[r2SCAN + Landauer transport] Ti at the Σ3 [1-10] symmetric tilt grain boundary with (111) boundary plane in bcc W, substitutional solute on the W site, 1.44 atoms nm⁻² (remark: this method missed its lab check on pure metals' clean boundaries; the solute hardly binds there; the solute's site lies off the boundary plane; the functionals differ widely on the added resistance; may not be converged): added area-specific resistance vs. the undoped boundary = -0.060 fΩ m², AR = 1.41 fΩ m², average reflection probability R = 54.4 %, G/A (Landauer) = 0.3866 ×10¹⁵ S/m²